compound  space group  case  functional  remark  result
an adatom of P on free-standing monolayer 2H-MoS2  -  -  r²SCAN+rVV10+SOC  the same atoms are lower as another defect; such values missed their lab check  transition level above valence band (+1/0) 0.29 eV; transition level below conduction band (+1/0) 1.44 eV; transition level relative to the vacuum level (+1/0) -5.83 eV; transition level above valence band (0/-1) 1.62 eV; transition level below conduction band (0/-1) 0.11 eV; transition level relative to the vacuum level (0/-1) -4.51 eV
hexagonal CaPd<sub>5</sub>  P6/mmm, No. 191  -  DFT-PBEsol  not checked against measurements  Fermi surface area summed over both spins 33.2 Å⁻²; mean Fermi velocity 4.76 ×10⁵ m/s; density of states at the Fermi level 0.868 states/(eV atom)
TiSi<sub>2</sub> deposition by thermal ALD on (111)-oriented, silicon-terminated C54 TiSi<sub>2</sub> exposed to Ti(C<sub>6</sub>H<sub>6</sub>)<sub>2</sub> and then SiH<sub>2</sub>I<sub>2</sub> in each cycle  -  doses: 10 Pa for 2 s then 100 Pa for 10 s, with 5 s purges  a mean-field microkinetic model on RPBE//rev-vdW-DF2 (worse than guessing on published processes)  this model missed its lab check; the model has no sink for the precursor's carbon, so any that stays limits growth; saturation is unsure, as dense layers rebuild the surface; no growth of TiSi2; that may be false, as this functional puts deposition too far uphill; not yet steady  net Si growth per cycle (300 °C) 0.0058 atoms/nm²; net Ti growth per cycle (300 °C) 0.00 atoms/nm²; net Si growth per cycle (400 °C) 0.011 atoms/nm²; net Ti growth per cycle (400 °C) 0.00 atoms/nm²
Ba-doped m-ZrO<sub>2</sub> (P21/c), 3.12 cat% Ba, with 1.56% compensating O vacancies  -  on a (001) polar-phase template at +2% epitaxial strain, in its own energetically favored orientation, one Zr<sub>31</sub>BaO<sub>63</sub> quasirandom configuration  DFT (LDA)  not checked against measurements  shortest edge of the pseudocubic cell 5.117 Å; middle edge of the pseudocubic cell 5.121 Å; longest edge of the pseudocubic cell 5.337 Å
perovskite-phase SrTiO<sub>3</sub> with 1 gallium substituted for titanium and 1 hydrogen interstitial for every 4 formula units  -  minimum-energy configuration among those sampled, fully optimized, Pm symmetry, a ≤ b ≤ c in pseudocubic notation, monodomain, clamped-cell response at 0 K  DFT (LDA)  the same calculation in r2SCAN+rVV10 missed its lab check; functionals disagree over twofold along one direction; the cell is polar, so this may be a frozen ferroelectric's response; omits the quantum motion that keeps real SrTiO3 non-polar  lowest principal static permittivity 53.8; middle principal static permittivity 94.2; highest principal static permittivity 110
SiGe (F-43m) with Ga replacing 0.926% of the Si atoms (2.2×10²⁰ cm⁻³)  -  ordered alloy, periodically repeated neutral dopants, lattice constants fixed at the undoped r2SCAN values, no SOC  TASK on r²SCAN geometries  not checked against measurements  energy of the conduction valley at L relative to the band edge (undoped host) 0.541 eV; change on doping in the energy of the conduction valley at L relative to the band edge -0.002 eV
conversion of adsorbed CH<sub>3</sub>NCH<sub>2</sub> and adsorbed oxygen into adsorbed CH<sub>3</sub>NCH and adsorbed OH on Mo(321)  -  -  r²SCAN+rVV10//rev-vdW-DF2  not checked against measurements  reaction energy (each species adsorbed separately) 0.28 eV
bare W(110)  -  reaction SiH3(NSi2H6) → SiH2(NSi2H6)* + H*, 1.13 nm² cell  RPBE//r²SCAN+rVV10  r2SCAN+rVV10 missed its lab check on barriers  activation barrier (from the adsorbed state) 0.00 eV; transition-state energy (relative to the separated reactants) -4.45 eV
Rh  Fm-3m  Ti migration by the vacancy mechanism, path: the lowest for long-range travel, on Rh's site, paired with a vacancy of Rh  DFT-PBEsol  -  migration barrier 1.95 eV
the gas-phase dissociative ionization e⁻ + AlMe3(OH2) → AlMe3⁺ + H2O + 2 e⁻  -  -  B2GP-PLYP-D3(BJ)//ωB97X-D3(BJ)  not checked against measurements  thermochemical threshold energy at 0 K 9.48 eV
gaseous RhCp(thf)⁺  -  doublet, cation of: (cyclopentadienyl)(tetrahydrofuran)rhodium  ωB97X-D3(BJ)  -  zero-point energy 5.563 eV
initially bare diamond(100), with symmetric dimers (2×1), after adsorbing 2.0 H per nm²  -  reaction 1/2 H2(g) → H(surface), 1.01 nm² cell  RPBE//r²SCAN+rVV10  r2SCAN+rVV10 missed its lab check on metals; r2SCAN+rVV10's magnetism here may be an artefact  mean reaction energy (from zero up to this coverage) -1.88 eV
HfO<sub>2</sub>(-111) (monoclinic, fluorinated, F coverage 18.3 nm⁻²)  -  surface F atom (bonded to Hf; 0.5 Å below the adsorbate-free surface's top heavy atom) beside intact adsorbed hexafluoroacetylacetone (enol), adsorbed at an areal density of 0.76/nm²  PBEsol ΔSCF on r²SCAN+rVV10 geometries  its lab check passed, but had no case like this; the surface is metastable, as it has a lower form; a bond of the surface opens  core-level F 1s binding energy (from the vacuum level of the adsorbate-free surface, calibrated to one measured line) 691.10 eV
loss of one H atom from adsorbed CH<sub>3</sub>C(CH)CH<sub>3</sub> to the Ni(111) surface, leaving CH<sub>3</sub>C(C)CH<sub>3</sub>* and H*  -  -  rev-vdW-DF2  not checked against measurements  reaction energy (each species adsorbed separately) -0.42 eV
gaseous HfF3(NH3)⁻  -  singlet, anion of: amminetrifluorohafnium  ωB97X-D3(BJ)  -  zero-point energy 1.145 eV; lowest harmonic wavenumber 64 cm-1; highest harmonic wavenumber 3638 cm-1
AlN with dual cation substitution by Mg (8.33%) and Si (8.33%) in the layered-hexagonal (h-BN-type) phase, layers held planar  -  zero external stress, random alloy modelled by one Al<sub>40</sub>Mg<sub>4</sub>Si<sub>4</sub>N<sub>48</sub> SQS  HSE06 on r²SCAN+rVV10 geometries  not checked against measurements  highest filled level relative to the wurtzite phase's (aligned at the anions) 0.79 eV; lowest empty level relative to the wurtzite phase's (aligned at the anions) 0.29 eV
monoclinic AuAl  P2<sub>1</sub>/m, No. 11  0.2 at.% Al-rich, unit cell with β = 92°  PBEsol + dilute-defect thermodynamics  the same calculation in r2SCAN missed its lab check on diffusion in compounds  effective activation energy at 300 °C of diffusion by the Al vacancy, formation plus migration (along b) 2.13 eV; effective activation energy at 300 °C of diffusion by the Au interstitial, formation plus migration (along b) 2.60 eV
GaN  P63mc  Fe on Ga's site at the inversion domain boundary of the type IDB* on (10-10), charge 0  HSE06 on r²SCAN geometries  not checked against measurements  segregation energy (on the site nearest the fault plane, negative if bound) -0.065 eV
amorphous-phase InGaZnO<sub>4</sub>  -  O atom (bonded to 1 In and 3 Zn; 2.53 Å from the defect) at interstitial H (charge +1; as a hydroxyl; nearest metals Zn at 2.4 Å, Zn at 2.5 Å, Zn at 2.5 Å, In at 2.7 Å and Ga at 2.9 Å)  DFT-r2SCAN  not checked against measurements; a learned potential made the glass; without the cell's charged background, about 0.2 eV higher per unit of positive charge; with the core hole its sign may differ  initial-state O 1s binding-energy shift (relative to its element's mean in the defect-free film) 0.02 eV; initial-state O 1s binding-energy shift (relative to the same atom without the defect) 0.34 eV
a-SiO<sub>2</sub> slab with 4.1 surface OH per nm²  -  reaction O-H* + HfCpCl3 → O-HfCl3* + CpH (HfCpCl3 = trichloro(cyclopentadienyl)hafnium) at a full inhibitor layer of (dimethylamino)trimethylsilane (bound by SiMe3(NMe2) + H* → SiC3H9* + C2H7N; 2.8 per nm²), less one molecule per cell,, simulation cell cross-section 1.45 nm²  r²SCAN+rVV10  one patch of a glass that a learned potential made; the slab has a lower form  reacting H-C distance at the transition state 1.43 Å; reacting Hf-O distance at the transition state 2.13 Å; reacting O-H distance at the transition state 1.23 Å; reacting Hf-C distance at the transition state (shortest of 5) 2.51 Å; reacting Hf-C distance at the transition state (longest of 5) 3.70 Å
splitting of surface-bound PO into adsorbed oxygen and phosphorus atoms on Si-terminated CoSi<sub>2</sub>(111)  -  -  rev-vdW-DF2  this method missed its lab check  activation barrier from the adsorbed reactant 0.86 eV
polar orthorhombic HfO<sub>2</sub> whose cation sites are 12.5% Y and 6.25% Si, with 3.12% of the O sites vacant to compensate  -  stress-free, single Hf<sub>26</sub>Y<sub>4</sub>Si<sub>2</sub>O<sub>62</sub> special quasirandom structure, lowest-barrier path found without constraints for polarization reversal in 32 formula units  DFT-r2SCAN  not checked against measurements; the polar phase is strongly distorted  switching barrier 114.0 meV per formula unit
a free-standing (001) film of 8 cation layers cut from polar orthorhombic (Pca21) Hf0.5Zr0.5O2  -  polar axis c, Hf and Zr in alternate planes, with 2 × (O replaced by 2 F) on each face per 26 Å² cell, faces named by its polarization as cut  r²SCAN+rVV10  not checked against measurements; the film left that phase as it relaxed, and what it became depends on the search  effective coordination number in cation layer 7 (counted from the polarization's positive face) 6.8; effective coordination number in cation layer 8 (counted from the polarization's positive face) 6.9
reaction tmm* + O* → CH2C(CH)CH2* + OH* on Ru(10-15)  -  tmm: trimethylenemethane  rev-vdW-DF2  not checked against measurements  reaction energy (each species adsorbed separately) 0.08 eV
single Au adatom at a type-A step edge (square microfacet) of Al(111)  -  -  transition-state theory on PBEsol with r²SCAN+rVV10's prefactor  the same calculation in r2SCAN+rVV10 missed its lab check on barriers  rate per path of descending the step by a hop (25 °C) 2.1e+07 s⁻¹; rate per path of descending the step by a hop (100 °C) 2e+08 s⁻¹; rate per path of descending the step by a hop (250 °C) 2.6e+09 s⁻¹; rate per path of descending the step by a hop (400 °C) 1.1e+10 s⁻¹
saddle point for the gas-phase GeH4 + AlCl3 → GeH3Cl + AlHCl2 ligand-exchange reaction  -  reaction path with spin multiplicity 1  ωB97X-D3(BJ)  -  Al-H distance (forming bond) 1.64 Å; Al-H Mayer bond order (forming bond) 0.55
hexagonal lanthanum sesquioxide  P-3m1, No. 164  Cr at the La position, charge-state-specific ground-state geometry  DFT-r2SCAN  the supercell may bias an open shell's anisotropy; not checked against measurements  slope of the formation energy with tensile biaxial strain in the (001) plane (charge -1, Fermi level at the valence band top) -83 meV/%; slope of the formation energy with tensile strain under uniaxial stress along [100] (charge -1, Fermi level at the valence band top, minimum over orientations) -60 meV/%; slope of the formation energy with tensile strain under uniaxial stress along [100] (charge -1, Fermi level at the valence band top, maximum over orientations) 6 meV/%
Mg-doped m-Hf<sub>0.5</sub>Zr<sub>0.5</sub>O<sub>2</sub> (P21/c), 3.12 cat% Mg, with 1.56% compensating O vacancies  -  on a (111) polar-phase template at +2% epitaxial strain, in its own energetically favored orientation, one Zr<sub>16</sub>Hf<sub>15</sub>MgO<sub>63</sub> quasirandom configuration  DFT (LDA)  not checked against measurements  energy relative to the polar Pca21 film -13.2 meV per formula unit
N,N'-dimethylacetamidine adsorbed on hydroxylated α-Al2O3(0001), with 15.3 bridging OH per nm²  -  coverage 0.73 × 10¹⁴ cm⁻², molecular state  r²SCAN+rVV10  not checked against measurements  adsorption energy (negative if bound) -0.90 eV
tBuNH2 adsorbed on bare Cu(111)  -  coverage 1.14 per nm², intact  rev-vdW-DF2  the same calculation in r2SCAN+rVV10 missed its lab check  adsorption energy (negative if bound) -0.91 eV
amorphous oxide with a metal composition of In:Ga:Zn = 1:1:4  -  O atom (bonded to 2 Ga and 1 Zn; 2.91 Å from the defect) at an O vacancy (charge 0; the missing O was bonded to 1 Ga and 2 Zn; nearest metals Ga at 1.5 Å, Zn at 1.7 Å, Zn at 1.7 Å, Zn at 3.4 Å and Zn at 3.4 Å)  DFT-r2SCAN  such values missed their lab check; a learned potential made the glass  quadrupole coupling C_Q of ¹⁷O 4.47 MHz; field-gradient asymmetry η 0.15
isolated neutral Ne–Ne atom pair  -  lowest electronic state found, head-on collision, vs. center-of-mass energy  scalar-relativistic LDA  the same calculation in r2SCAN missed its lab check on noble gases' repulsion below 80 eV  distance of closest approach (at 1 eV) 1.738 Å; distance of closest approach (at 3 eV) 1.523 Å; distance of closest approach (at 10 eV) 1.275 Å; distance of closest approach (at 30 eV) 1.034 Å; distance of closest approach (at 100 eV) 0.684 Å; distance of closest approach (at 300 eV) 0.4807 Å